Calculated properties

| compound | symmetry | system | theory | result |
|---|---|---|---|---|
| rhombohedral rubidium cerium selenide (RbCeSe2) | R-3m, #166 | (11-20) surface plane, 4.3-Å-thick slab | PBEsol | mean nearest-neighbour (NN) spacing 2.938 angstrom; film thickness (nucleus to nucleus) 2.519 angstrom; smallest interatomic separation 2.778 angstrom |
| lanthanum bismuth selenide (La3Bi2Se) | - | slab cut parallel to the (10-10) plane, slab thickness of about 12 Å, indexed in the ordered cell, Bi atoms nearest the surface replaced with Sb | PBEsol | mean nearest-neighbour (NN) spacing 3.042 angstrom; thickness between the outermost atoms 10.33 angstrom; minimum distance d_min from a substitution site to any atom in the rest of the slab 3.081 angstrom |
| (100)-oriented tetragonal Fe-Ni compound Fe4Ni5 surface | I4/mmm, #139 | 7.5-Å-thick slab | r2SCAN | mean nearest-neighbour (NN) spacing 2.419 angstrom; film thickness (nucleus to nucleus) 6.379 angstrom; smallest interatomic separation 2.392 angstrom |
| CdHgTe2 | P21/c | sheet, 3 layers | rVV10 | mean nearest-neighbour (NN) spacing 2.767 angstrom; thickness between the outermost atoms 17.29 angstrom; average spacing between adjacent layers 6.650 angstrom |
| monoclinic iron cobalt germanide (Fe5Co4Ge) | C2/m, #12 | (100) surface plane, 17.2-Å-thick slab | r2SCAN | mean nearest-neighbour (NN) spacing 2.419 angstrom; film thickness (nucleus to nucleus) 16.12 angstrom; smallest interatomic separation 2.370 angstrom |
| (110)-oriented cubic Mn-Fe-Al compound MnFeAl2 surface | Fm-3m, #225 | 4.1-Å-thick slab | PBEsol | mean nearest-neighbour (NN) spacing 2.548 angstrom; film thickness (nucleus to nucleus) 2.703 angstrom; smallest interatomic separation 2.537 angstrom |
| (110)-oriented monoclinic SrBiBS4 surface | C2/m, #12 | 11.2-Å-thick slab | r2SCAN | mean nearest-neighbour (NN) spacing 2.179 angstrom; film thickness (nucleus to nucleus) 10.23 angstrom; smallest interatomic separation 1.754 angstrom |
| hexagonal tantalum tungsten carbide (TaWC2) | P-6m2, #187 | (11-20) surface plane, 7.4-Å-thick slab | r2SCAN | mean nearest-neighbour (NN) spacing 2.116 angstrom; film thickness (nucleus to nucleus) 5.848 angstrom; smallest interatomic separation 2.008 angstrom |
| Pd-Cu compound PdCu3 | - | slab cut parallel to the (100) plane, thickness ≈ 7 Å, Li substituted for the outermost Cu | PBEsol | mean nearest-neighbour (NN) spacing 2.499 angstrom; thickness between the outermost atoms 5.734 angstrom; minimum distance d_min from a substitution site to any atom in the rest of the slab 2.469 angstrom |
| Cr-Mn compound Cr5Mn | - | slab cut parallel to the (100) plane, thickness ≈ 13 Å, indexed as {100} in the underlying cubic cell, Mo substituted for the outermost Cr | PBEsol | mean nearest-neighbour (NN) spacing 2.429 angstrom; thickness between the outermost atoms 11.52 angstrom; minimum distance d_min from a substitution site to any atom in the rest of the slab 2.518 angstrom |
| SrCaInN | Cmcm | (001) surface, 14.8 Å film | r2SCAN | mean nearest-neighbour (NN) spacing 2.569 angstrom; film thickness (nucleus to nucleus) 12.73 angstrom; smallest interatomic separation 2.376 angstrom |
| (100)-oriented tetragonal Ti-In-Sn compound Ti5In2Sn surface | I4/mmm, #139 | 10.3-Å-thick slab | r2SCAN | mean nearest-neighbour (NN) spacing 2.876 angstrom; film thickness (nucleus to nucleus) 8.734 angstrom; smallest interatomic separation 2.795 angstrom |
| (110)-oriented tetragonal Sc-Ag-Zn compound Sc5Ag4Zn surface | P4/mmm, #123 | 9.5-Å-thick slab | r2SCAN | mean nearest-neighbour (NN) spacing 2.852 angstrom; film thickness (nucleus to nucleus) 7.328 angstrom; smallest interatomic separation 2.823 angstrom |
| orthorhombic bismuth gallium oxide (BiGaO3) | Pcca, #54 | (001) surface plane, 14.9-Å-thick slab | HSE06 | mean nearest-neighbour (NN) spacing 1.896 angstrom; film thickness (nucleus to nucleus) 12.73 angstrom; smallest interatomic separation 1.736 angstrom |
| monoclinic hafnium zirconium tantalum sulfide (HfZrTaS6) | Cm, #8 | nanosheet, 2L | r2SCAN+D3(BJ) | mean nearest-neighbour (NN) spacing 2.496 angstrom; thickness between the outermost atoms 8.886 angstrom; average spacing between adjacent layers 5.901 angstrom |
| Mg2GaAl2 | P2/m | (001) surface, 6.9 Å film | PBEsol | mean nearest-neighbour (NN) spacing 2.776 angstrom; film thickness (nucleus to nucleus) 5.369 angstrom; smallest interatomic separation 2.685 angstrom |
| orthorhombic ScSCl | Pmmn, #59 | nanosheet, 2L | HSE06+D3 | mean nearest-neighbour (NN) spacing 2.522 angstrom; thickness between the outermost atoms 13.19 angstrom; average spacing between adjacent layers 7.675 angstrom |
| (010)-oriented monoclinic ordered InP0.5Sb0.5 surface | P21/m, #11 | 5.5-Å-thick slab | r2SCAN | mean nearest-neighbour (NN) spacing 2.792 angstrom; film thickness (nucleus to nucleus) 3.557 angstrom; smallest interatomic separation 2.677 angstrom |
| tetragonal gold gallium selenide (AuGaSe2) | I-42m, #121 | (101) surface plane, 10.3-Å-thick slab | HSE06 | mean nearest-neighbour (NN) spacing 2.396 angstrom; film thickness (nucleus to nucleus) 9.563 angstrom; smallest interatomic separation 2.297 angstrom |
| CaCu2Al | R3m | (11-20) surface, 10.4 Å film | r2SCAN | mean nearest-neighbour (NN) spacing 2.552 angstrom; film thickness (nucleus to nucleus) 8.431 angstrom; smallest interatomic separation 2.378 angstrom |
| Cs2Se | - | (010) film, about 10 Å thick, with Rb for the outermost Cs | PBEsol | mean nearest-neighbour (NN) spacing 3.406 angstrom; thickness between the outermost atoms 7.050 angstrom; minimum distance d_min from a substitution site to any atom in the rest of the slab 3.377 angstrom |
| MoNi2Zn | P4/mmm | (110) surface, 7.4 Å film | r2SCAN | mean nearest-neighbour (NN) spacing 2.470 angstrom; film thickness (nucleus to nucleus) 5.847 angstrom; smallest interatomic separation 2.411 angstrom |
| (10-10)-oriented hexagonal Ni-In-Bi compound NiIn6Bi2 surface | P-62m, #189 | 20.6-Å-thick slab | r2SCAN | mean nearest-neighbour (NN) spacing 2.830 angstrom; film thickness (nucleus to nucleus) 17.96 angstrom; smallest interatomic separation 2.696 angstrom |
| (311)-oriented fluorite CaF2 surface | - | 16.3-Å-thick slab | HSE06 | mean nearest-neighbour (NN) spacing 2.272 angstrom; film thickness (nucleus to nucleus) 15.52 angstrom; smallest interatomic separation 2.107 angstrom |
| (11-20)-oriented trigonal LaMnSbO6 surface | P312, #149 | 10.2-Å-thick slab | HSE06 | mean nearest-neighbour (NN) spacing 1.923 angstrom; film thickness (nucleus to nucleus) 9.539 angstrom; smallest interatomic separation 1.700 angstrom |
| Sr2MgZn | Fm-3m | (110) surface, 11.2 Å film | r2SCAN | mean nearest-neighbour (NN) spacing 3.293 angstrom; film thickness (nucleus to nucleus) 8.782 angstrom; smallest interatomic separation 3.184 angstrom |
| cubic palladium thallium chloride (PdTl2Cl6) | Fm-3m, #225 | (110) surface plane, 13.7-Å-thick slab | HSE06 | mean nearest-neighbour (NN) spacing 2.545 angstrom; film thickness (nucleus to nucleus) 13.66 angstrom; smallest interatomic separation 2.298 angstrom |
| barium platinum phosphide (Ba4PtP) | - | slab cut parallel to the (001) plane, slab thickness of about 10 Å, indexed in the ordered cell, Pt atoms nearest the surface replaced with Rh | PBEsol | mean nearest-neighbour (NN) spacing 2.967 angstrom; thickness between the outermost atoms 6.667 angstrom; minimum distance d_min from a substitution site to any atom in the rest of the slab 2.794 angstrom |
| tetragonal iron aluminum silicide (Fe4Al3Si) | P4/mmm, #123 | (110) surface plane, 4.0-Å-thick slab | PBEsol | mean nearest-neighbour (NN) spacing 2.454 angstrom; film thickness (nucleus to nucleus) 2.872 angstrom; smallest interatomic separation 2.384 angstrom |
| BaSiO3 | P212121 | (001) surface, 12.4 Å film | HSE06 | mean nearest-neighbour (NN) spacing 1.818 angstrom; film thickness (nucleus to nucleus) 10.29 angstrom; smallest interatomic separation 1.587 angstrom |
| (11-20)-oriented trigonal Ta2CN surface | P3m1, #156 | 9.7-Å-thick slab | r2SCAN | mean nearest-neighbour (NN) spacing 2.026 angstrom; film thickness (nucleus to nucleus) 8.258 angstrom; smallest interatomic separation 1.981 angstrom |
| RuNi4Al5 | C2/m | (100) surface, 11.8 Å film | r2SCAN | mean nearest-neighbour (NN) spacing 2.426 angstrom; film thickness (nucleus to nucleus) 10.55 angstrom; smallest interatomic separation 2.333 angstrom |